S-covered Ir(111) at a coverage of 5.2 S atoms/nm², starting from the clean surface, surface area of 0.76 nm² per cell | RPBE//r2SCAN+rVV10 (remark: r2SCAN+rVV10 missed its lab check on level shifts) | electron work function 4.87 eV | Δφ vs. the unmodified surface -0.49 eV
pseudomorphic Ru film on the bare Ta-terminated θ-TaN(0001) surface, 2 monolayers | r2SCAN+rVV10 (remark: the slab's magnetism may be an artefact) | surface work function 4.55 eV | d_min between first-ML atoms and substrate Ta 2.79 Å | mean Bader charge per first-layer atom -0.33 e | top-layer spin magnetic moment per atom (Hirshfeld, absolute value) 0.00 μB | surface d-band center vs. EF, top layer -1.36 eV
tungsten disilicide (space group #139), unsupported nanowire of diameter 1.65 nm with its axis along [110], made, W24Si48 per period, 72 atoms in total | r²SCAN (remark: this method missed its lab check on elements' work functions; magnetic here, unlike the bulk, perhaps spuriously) | Φ 4.48 eV
NO* adlayer on TiSi(210) (Si termination, b < c < a), in-plane cell area 0.97 nm² | rev-vdW-DF2 (remark: the surface itself rearranges; a forced packing, past saturation) | work function of the adsorbate-covered surface at 13.3 per nm² 5.75 eV | Bader net charge per adsorbed species (mean) at 13.3/nm² -1.03 e
copper (space group #225), freestanding 1.24 nm thick membrane with (111) surface orientation, made, 6-atomic-layer slab, ordered H adsorption on the top side at a coverage of 9 × 10¹⁴ atoms/cm² | PBEsol on rescaled r2SCAN geometries (remark: this method missed its lab check on elements' work functions) | work function Φ averaged over both faces 4.92 eV
epitaxial Ta strained to the in-plane lattice of Zr(0001), 2 monolayers | r2SCAN+rVV10 (remark: the slab's magnetism may be an artefact) | surface work function 4.29 eV | d_min between first-ML atoms and substrate Zr 2.90 Å | top-layer spin magnetic moment per atom (Hirshfeld, absolute value) 0.81 μB | surface d-band center vs. EF, top layer 1.19 eV
molybdenum (space group #229), freestanding 0.73 nm thick membrane with (111) surface orientation, made, 8 ML thick | r²SCAN (remark: this method missed its lab check on elements' work functions) | Φ 4.09 eV
molybdenum disilicide (space group #139), freestanding 0.68 nm thick membrane with (110) surface orientation, made, 3-atomic-layer slab, ordered N adsorption on the top side at a coverage of 5.6 × 10¹⁴ atoms/cm² | r²SCAN (remark: this method missed its lab check on elements' work functions) | work function Φ averaged over both faces 4.62 eV
epitaxial Pd strained to the in-plane lattice of V(100), 2 monolayers | r2SCAN+rVV10 (remark: the slab's magnetism may be an artefact) | surface work function 4.99 eV | d_min between first-ML atoms and substrate V 2.54 Å | mean Bader charge per first-layer atom -0.60 e | top-layer spin magnetic moment per atom (Hirshfeld, absolute value) 0.00 μB | surface d-band center vs. EF, top layer -1.48 eV
Si/Ti-terminated (131) surface of C54-type TiSi2 with an adsorbed CH layer (lattice constants a < b < c), in-plane cell area 1.11 nm² | rev-vdW-DF2 | work function of the adsorbate-covered surface at 0.9 per nm² 4.27 eV | Bader net charge per adsorbed species (mean) at 0.9/nm² -1.83 e | work function of the adsorbate-covered surface at 3.6 per nm² 4.05 eV | Bader net charge per adsorbed species (mean) at 3.6/nm² -1.73 e | work function of the adsorbate-covered surface at 5.4 per nm² 4.04 eV | Bader net charge per adsorbed species (mean) at 5.4/nm² -1.71 e
pseudomorphic Fe on bare TiN(100), 2 monolayers | r2SCAN+rVV10 | surface work function 3.54 eV | d_min between first-ML atoms and substrate N 1.92 Å | mean Bader charge per first-layer atom -0.05 e | top-layer spin magnetic moment per atom (Hirshfeld, absolute value) 3.20 μB | surface d-band center vs. EF, top layer -1.47 eV
Br-covered Ru(0001) at a coverage of 5.3 Br atoms/nm², starting from the clean surface, surface area of 0.76 nm² per cell | RPBE//r2SCAN+rVV10 (remark: r2SCAN+rVV10 missed its lab check on level shifts) | electron work function 4.35 eV | Δφ vs. the unmodified surface -0.45 eV
W(110) (clean surface), inhibitor layer of methoxytrimethylsilane (bound by SiMe3(OMe) → SiC4H11O* + ½ H2), surface cell area 1.48 nm², 0.7 molecules nm⁻² | r2SCAN+rVV10 | workfunction 3.91 eV
epitaxial Al strained to the in-plane lattice of Ag(110), 3 monolayers | r2SCAN+rVV10 | surface work function 4.17 eV | d_min between first-ML atoms and substrate Ag 2.72 Å | mean Bader charge per first-layer atom 0.65 e | top-layer spin magnetic moment per atom (Hirshfeld, absolute value) 0.00 μB
NiSi(010) (Pnma, b < a and b < c) with 10.6 F atoms per nm² adsorbed on the clean surface, surface area of 1.13 nm² per cell | RPBE//r2SCAN+rVV10 (remark: a rebuilt layer, which a real surface needn't reach; the starting surface has a lower form) | electron work function 6.12 eV | Δφ vs. the unmodified surface 1.58 eV
epitaxial Au strained to the in-plane lattice of Pt(111), 3 monolayers | r2SCAN+rVV10 (remark: the slab's magnetism may be an artefact) | surface work function 5.42 eV | d_min between first-ML atoms and substrate Pt 2.87 Å | mean Bader charge per first-layer atom 0.03 e | top-layer spin magnetic moment per atom (Hirshfeld, absolute value) 0.00 μB | surface d-band center vs. EF, top layer -3.77 eV
an adlayer of atomic P on Co(0001), 0.85 nm² cell | rev-vdW-DF2 | work function of the adsorbate-covered surface at 14.1 per nm² 5.28 eV | Bader net charge per adsorbed species (mean) at 14.1/nm² -0.07 e | work function of the adsorbate-covered surface at 16.5 per nm² 4.94 eV | Bader net charge per adsorbed species (mean) at 16.5/nm² -0.08 e | work function of the adsorbate-covered surface at 18.8 per nm² 4.63 eV | Bader net charge per adsorbed species (mean) at 18.8/nm² -0.06 e
CoAl (space group Pm-3m), free-standing 4.99 nm thick (110) film, 25 atomic layers | r2SCAN on rescaled PBEsol geometries (remark: this method missed its lab check on elements' work functions) | Φ 4.94 eV
CN* on Pt(111), in-plane cell area 1.29 nm² | rev-vdW-DF2 | work function of the adsorbate-covered surface at 0.8 per nm² 6.16 eV | Bader net charge per adsorbed species (mean) at 0.8/nm² -0.43 e | work function of the adsorbate-covered surface at 3.1 per nm² 6.77 eV | Bader net charge per adsorbed species (mean) at 3.1/nm² -0.39 e | work function of the adsorbate-covered surface at 4.7 per nm² 7.54 eV | Bader net charge per adsorbed species (mean) at 4.7/nm² -0.33 e
rhodium metal (space group #225), freestanding 1.75 nm thick membrane with (110) surface orientation, made, 13 ML thick | PBEsol on rescaled r2SCAN geometries (remark: this method missed its lab check on elements' work functions) | Φ 4.77 eV
AlIr (space group #221), freestanding 0.64 nm thick membrane with (110) surface orientation, made, 3-atomic-layer slab, ordered N adsorption on the top side at a coverage of 7.9 × 10¹⁴ atoms/cm² | r²SCAN (remark: this method missed its lab check on elements' work functions; the adsorbed layer is unstable against desorbing as molecules) | work function Φ averaged over both faces 5.55 eV
(111) facet of Al3Sc, Al/Sc-terminated, with adsorbed CH3O, in-plane cell area 1.16 nm² | rev-vdW-DF2 (remark: the surface itself rearranges; at best metastable in rev-vdW-DF2) | work function of the adsorbate-covered surface at 11.2 per nm² 2.42 eV | Bader net charge per adsorbed species (mean) at 11.2/nm² -0.86 e
molybdenum phosphide (space group #187), unsupported nanowire of diameter 0.59 nm with its axis along [0001], made, Mo3P3 per period, 6 atoms in total | RPBE on rescaled r2SCAN geometries (remark: this method missed its lab check on elements' work functions) | Φ 4.06 eV
cobalt disilicide (space group #225), unsupported nanowire of diameter 0.87 nm with its axis along [110], made, Co6Si12 per period, 18 atoms in total | PBEsol on rescaled r2SCAN geometries (remark: this method missed its lab check on elements' work functions) | Φ 4.74 eV
epitaxial Re strained to the in-plane lattice of Rh(110), 2 monolayers | r2SCAN+rVV10 (remark: the slab's magnetism may be an artefact) | surface work function 4.75 eV | d_min between first-ML atoms and substrate Rh 2.64 Å | mean Bader charge per first-layer atom 0.27 e | top-layer spin magnetic moment per atom (Hirshfeld, absolute value) 0.01 μB | surface d-band center vs. EF, top layer -0.86 eV
ruthenium aluminide (space group #221), freestanding 0.75 nm thick membrane with (100) surface orientation, made, atomic layers: 5, termination: Al on both faces | PBEsol on rescaled r2SCAN geometries (remark: this method missed its lab check on elements' work functions) | Φ 3.16 eV
nickel monoaluminide (space group #221), freestanding 1.07 nm thick membrane with (111) surface orientation, made, ordered array of 7.1 nitrogen adatoms per nm² on the upper face of 13 atomic layers ending in aluminum on both sides | r²SCAN (remark: this method missed its lab check on elements' work functions) | work function Φ averaged over both faces 4.37 eV
an adlayer of CH3 on Ru/Si-terminated CsCl-type RuSi(110), 0.97 nm² cell | rev-vdW-DF2 | work function of the adsorbate-covered surface at 10.3 per nm² 4.14 eV | Bader net charge per adsorbed species (mean) at 10.3/nm² -0.53 e
single Au atom on free-standing graphene with a four-atom hole made by removing one C and the three atoms bonded to it, whose 6 rim atoms each carry one H, adsorbed state, 74-atom supercell of the sheet | r2SCAN+rVV10 | work function of the atom-bearing side 4.34 eV
cubic TaN(100) from a bare start, with 2.6 N per nm² substituted, each by 3 Cl, surface area of 0.77 nm² per cell | RPBE//r2SCAN+rVV10 (remark: r2SCAN+rVV10's magnetism here may be an artefact; the starting surface has a lower form) | electron work function 5.36 eV | Δφ vs. the unmodified surface 2.41 eV
adlayer of Cp on Si-terminated MnP-type RhSi(011) (axes b < a < c), in-plane cell area 1.58 nm² | rev-vdW-DF2 (remark: a forced packing, past saturation) | work function of the adsorbate-covered surface at 5.7 per nm² 4.25 eV | Bader net charge per adsorbed species (mean) at 5.7/nm² -0.56 e
epitaxial Ru strained to the in-plane lattice of Os(0001), 2 monolayers | r2SCAN+rVV10 | surface work function 5.10 eV | d_min between first-ML atoms and substrate Os 2.66 Å | mean Bader charge per first-layer atom 0.10 e | top-layer spin magnetic moment per atom (Hirshfeld, absolute value) 0.00 μB | surface d-band center vs. EF, top layer -1.53 eV